Calculated properties

When an O atom (bonded to 3 Ga; 2.77 Å from the defect) at an O vacancy with one H 3.0 Å away (charge -1; as H on metal; the missing O was bonded to 3 Ga; the metals nearest to the vacant site are Ga at 1.0 Å, Ga at 1.8 Å, Ga at 2.5 Å, Ga at 3.0 Å and Ga at 3.2 Å) in amorphous Ga2O3 is calculated with r2SCAN (remark: not checked against measurements; a learned potential made the glass; metals trap two of the electrons; includes a lasting rearrangement of the glass; without the cell's charged background, about 0.2 eV higher per unit of positive charge; with the core hole its sign may differ), the O 1s binding energy shift in the initial-state approximation, relative to the O mean in the pristine film is -0.44 eV and the O 1s binding energy shift without final-state effects, relative to the same atom in the absence of the defect is -0.34 eV.